Calculated properties

r2SCAN+SOC gives tetragonal BIn$_{3}$N$_{2}$P$_{2}$ (P$\bar{4}$m2) a N(E) within ~0.2 eV of E$_{F}$ of 0.094 states/eV per atom.